According to transition-state theory on rev-vdW-DF2//r2SCAN+rVV10, the etch step (*O)3SiCl + H2O(g) → (*O)3Si(OH) + HCl(g) (H2O replacing Cl) on α-cristobalite SiO2(101) with 4.9 single silanols per nm² (1.63 nm² cell) (remark: r2SCAN+rVV10 missed its lab check on barriers; a higher saddle may lie on the way) has a common logarithm of the rate in s⁻¹ per empty site for crossing the barrier from the gas at 1 Torr and 25 °C of -4.5, a common logarithm of the rate in s⁻¹ per empty site for crossing the barrier from the gas at 1 Torr and 250 °C of -1.9, a common logarithm of the rate in s⁻¹ per empty site for crossing the barrier from the gas at 1 Torr and 600 °C of -0.5, a log10 of the rate constant in s⁻¹ for passage from the adsorbed state through the TS at 25 °C of -4.4, a log10 of the rate constant in s⁻¹ for passage from the adsorbed state through the TS at 250 °C of 2.6 and a log10 of the rate constant in s⁻¹ for passage from the adsorbed state through the TS at 600 °C of 6.4.

According to transition-state theory on r2SCAN+rVV10, the reaction GeCl4(g) → GeCl3* + Cl* (dissociative adsorption) at the two atoms of one dimer (bare Si and bare Si) on otherwise H-covered Si(001)-2×1 (2.36 nm² cell) (remark: this method missed its lab check on barriers) has a lg(r/s⁻¹) per free surface site, gas → TS, 1 Torr, 400 °C of 2.4, a lg(r/s⁻¹) per free surface site, gas → TS, 1 Torr, 600 °C of 2.3, a lg(r/s⁻¹) per free surface site, gas → TS, 1 Torr, 800 °C of 2.3, a lg(r/s⁻¹) per free surface site, gas → TS, 1 Torr, 1000 °C of 2.3, a common logarithm of the rate constant in s⁻¹ for the adsorbed reactant to cross the barrier at 400 °C of 10.7 and a common logarithm of the rate constant in s⁻¹ for the adsorbed reactant to cross the barrier at 600 °C of 11.1.